According to r2SCAN, Hf4C2PS (P-6m2) has a states at the Fermi level of 0.33 per eV per atom.
According to r2SCAN+rVV10, C16H18N2Zn (P-1) has a field gradient Vzz (Zn) of -14.5 ×10²¹ V/m², a field gradient's asymmetry (Zn) of 0.91, a quadrupole coupling size (Zn) of 42.9 MHz and a highest NQR line (Zn) of 11.5 MHz.
According to r2SCAN + spin-orbit coupling, Cs2Li2ThSe4 (C2/m) has a valence spin splitting of 0.00 meV, a valence spin splitting coefficient α of 0.00 eV Å, a conduction spin splitting of 0.00 meV and a conduction spin splitting coefficient α of 0.00 eV Å.
According to r2SCAN+U, K2CuF4 (potassium tetrafluorocuprate(II)) (I4/mmm) has a formation energy of -2.6 eV per atom.